When an In atom (neighbours O at 2.07, 2.10 and 2.14 Å; nearest metal Ga at 2.98 Å; 2.22 Å from the defect) with the most spin in its sphere at an O vacancy holding one H (charge 0; as H on metal; the missing O was bonded to 2 In and 2 Ga; nearest metals Ga at 1.9 Å, Ga at 2.1 Å, In at 2.2 Å, In at 2.6 Å and Ga at 3.4 Å) in amorphous In-Ga oxide (In:Ga = 2:1) is calculated with HSE06 on r2SCAN geometries (remark: a learned potential made the glass; it may ionize in a larger cell; this form is never the stable one in HSE06), the integrated s spin density within the atom's PAW sphere is 0.166 electrons, the p spin population ρp inside the atom's PAW sphere is 0.077 electrons and the d-projected spin population within the atomic PAW sphere is 0.011 electrons. We ran HSE06 on r2SCAN geometries on an O atom (neighbours In at 2.10 Å (which has 6 O), In at 2.12 Å (4 O), In at 2.18 Å (6 O); 3.3 Å from the defect) at an O vacancy (charge +1; the missing O was bonded to 2 In and 2 Zn; nearest metals Zn at 1.9 Å, In at 2.0 Å, In at 2.1 Å, Zn at 2.3 Å and Zn at 3.1 Å) in amorphous oxide of In and Zn in the atomic ratio 1:1 (remark: a learned potential made the glass; it may ionize in a larger cell; this form is never the stable one in HSE06) and found that its integrated s spin density within the atom's PAW sphere is 0.004 electrons and its p spin population ρp inside the atom's PAW sphere is 0.051 electrons.